amorphous InGaZnO4 (cooled at 3 K/ps), Ga atom (bonded to 4 O; to 5 O without the defect; 2.38 Å from the defect) at an O vacancy holding one H (charge -1; as H on metal; the missing O was bonded to 3 Ga; nearest metals Ga at 1.9 Å, Ga at 2.4 Å, Ga at 2.5 Å, Ga at 2.7 Å and Zn at 3.4 Å)
functional: LAK on r2SCAN geometries
remark: such values missed their lab check; a learned potential made the glass; it may ionize in a larger cell; metals trap two of the electrons, and in HSE06 such forms are almost never as stable as charge +1
⁷¹Ga C_Q: 31.9 MHz